Computed values

rev-vdW-DF2//r2SCAN+rVV10 run on initially clean Si(100)-p(2×2) with buckled dimers after adsorption of 13.5 F atoms per nm², reaction 1/2 F2(g) → F(surface), 1.18 nm² supercell (remark: r2SCAN+rVV10 missed its lab check on metals; a rebuilt layer, which a real surface needn't reach) finished: integral reaction energy at this coverage, averaged from zero coverage = -4.28 eV, mean ΔE_rxn from 10.2 nm⁻² up to this coverage = -3.94 eV
rev-vdW-DF2//r2SCAN+rVV10 run on originally bare (010) face of alpha-MoO3 after uptake of 7.0 HF molecules per square nanometer, removal of one surface atom as H2O(g), 1.29 nm² supercell (remark: not checked against measurements; a rebuilt layer, which a real surface needn't reach; an upper bound; the slab may be too thin) finished: minimum removal energy over the sites sampled, any ligands coming from the surface = 0.87 eV